Calculated properties

According to r2SCANh, ordered Mg<sub>0.25</sub>Cd<sub>0.75</sub>O<sub>2</sub> [R-3, no. 148] has a volume per atom of 11.6 Å3/atom.
According to DD-RSH-CAM with spin-orbit coupling, Ga(SO<sub>4</sub>)F [Cm, no. 8] has a calculated band gap of 9.49 eV.
At the HSEsol level, Rb<sub>2</sub>Pt<sub>3</sub>Se<sub>4</sub> [P6/mmm, no. 191] shows a total magnetic moment per atom of 0.00 μ_B/atom.
According to GGA-PBE, BaMnSbF [R-3m, no. 166] has a D<sub>calc</sub> of 5.30 g/cc and an atomization energy per atom of 4.03 eV per atom.
At the G₀W₀@r2SCAN level, KPdS2 [C2/m] (start: r²SCAN) shows a smallest direct energy gap from single-shot GW with r²SCAN orbitals and eigenvalues of 2.55 eV and a minimum direct gap minus fundamental gap from G0W0 on top of r2SCAN of 0.40 eV.
According to r²SCAN, Ba<sub>5</sub>Zn<sub>5</sub>Tl [P-6m2, no. 187] has a heat of formation of -0.27 eV per atom.
According to GGA-PBE, L21 Ru<sub>2</sub>VGe has a heat of formation of -0.34 eV per atom.
At the r²SCAN level, Sr<sub>2</sub>GeP<sub>4</sub> [Fdd2, no. 43] shows a D<sub>calc</sub> of 3.56 g/cc, an energy relative to competing phases of 300 meV atom⁻¹ and an atomization energy per atom of 3.55 eV per atom.
According to HSE, CrTiO<sub>3</sub> [R3c, no. 161] has a heat of formation of -2.70 eV per atom.
At the DD-r2SCANH with spin-orbit coupling level, anti-Ruddlesden-Popper Sr<sub>4</sub>Sb<sub>2</sub>O shows a calculated band gap of 1.72 eV.
At the r2SCAN+rVV10 level, Cs<sub>4</sub>RhSbCl<sub>12</sub> [P4/mmm, no. 123] shows a total magnetic moment per atom of 0.00 μ_B/atom.
At the r²SCAN level, Ag<sub>2</sub>P<sub>2</sub>O<sub>7</sub> [C2/m, no. 12] shows a relative mass loss Δm/m<sub>0</sub> for the first O<sub>2</sub> release step of 4.1 %.
According to r2SCAN+U, CoGa<sub>3</sub>O<sub>6</sub> [P-1, no. 2] has a volume per atom of 10.6 Å3/atom.
According to r²SCAN, Sc<sub>2</sub>Os<sub>5</sub>B<sub>4</sub> [Pbam, no. 55] has a calculated band gap of 0.00 eV.
At the r²SCAN level, Ce3Np2O10 [R-3m] (remark: the magnetic order is undecided) shows a total magnetic moment per atom of 0.40 μ_B/atom.
According to r2SCAN+U, BaMnTeO<sub>6</sub> [Imma, no. 74] has a maximum atomic magnetic moment μ<sub>max</sub> of 2.46 μ_B, a magnetization of 0.00 T and an energy change from FM to the most stable non-FM ordering of -9 meV per magnetic atom.
At the r²SCAN level, LiGdCu2F8 [I422] shows a volume per atom of 11.9 Å3/atom.
When CsH (Fm-3m) is measured, the cohesive energy is 82 kcal/mol (atomization energy per formula unit). When CsH (rock salt, Fm-3m) is measured, the density is 3.42 g/cm³ (direct determination). According to r2SCAN+rVV10, caesium hydride [Pm-3m, no. 221] has a D<sub>calc</sub> of 2.95 g/cc, an energy relative to competing phases of 356 meV atom⁻¹ and an atomization energy per atom of 1.50 eV per atom.
At the GGA-PBE level, PrAl2Si2 [P-3m1] shows a G of 39 GPa and a modulus of elasticity in tension of 100 GPa.
At the r2SCAN+rVV10 level, TaNi6Al [P63/mmc] shows a D<sub>calc</sub> of 10.20 g/cc, an energy relative to competing phases of 57 meV atom⁻¹, an atomization energy per atom of 5.55 eV per atom and a DOS at E<sub>F</sub> of 0.15 per eV per atom.
At the r2SCAN+U level, ordered W<sub>0.5</sub>Mo<sub>0.5</sub>Cl<sub>3</sub> [C2, no. 5] shows a maximum atomic magnetic moment μ<sub>max</sub> of 2.14 μ_B and a magnetization of 0.00 T.
At the r²SCAN level, CuCrS2 [R3m] shows a B<sub>0</sub> of 101 GPa.
According to r2SCAN+U, RuVO<sub>2</sub>F<sub>6</sub> [Pc, no. 7] has a heat of formation of -2.20 eV per atom.
At the HSE level, Tl3Ge2F11 [I4/mmm] shows a calculated smallest valence-to-conduction band separation at the same k-point of 6.18 eV.